TiSi (P63/mmc) / DFT (r2SCAN) / cell volume per atom: 16.6 Å3/atom
InTi5N4 (P63/mmc) / DFT (r2SCAN) / cell volume per atom: 11.4 Å3/atom
Li2HgSnTe4 (I-42m) / r²SCAN+rVV10 / cell volume per atom: 32.4 Å3/atom
FeIn8V7O32 (Fmm2) / DFT (r2SCAN) / cell volume per atom: 13.5 Å3/atom
SrAl2Sb2O7 (R32) / r²SCAN+rVV10 / cell volume per atom: 15.9 Å3/atom
Nb2N (Pnma), spin-unpolarized / DFT (r2SCAN) / cell volume per atom: 13.5 Å3/atom
ordered NiSn0.75Si0.25 (P21/m) / DFT (r2SCAN) / cell volume per atom: 15.5 Å3/atom
WMn3Ni12 (Im-3m) / DFT (r2SCAN) / cell volume per atom: 11.3 Å3/atom
NiAuIn2 (P-3m1) / r²SCAN+rVV10 / cell volume per atom: 19.4 Å3/atom
La8Bi3Sb3 (C2) / DFT (r2SCAN) / cell volume per atom: 33.9 Å3/atom
TbPt2Sn (P63/mmc) / DFT (r2SCAN) / cell volume per atom: 20.2 Å3/atom
Cu2HgSnTeSe3 (Cm) / r²SCAN+rVV10 / cell volume per atom: 25.6 Å3/atom